Computed values

formula, symmetry, functional, mean atomic volume [Å^3/atom]
CuNiLa2Ge2, "P-6m2, no. 187", GGA-PBEsol, 21.0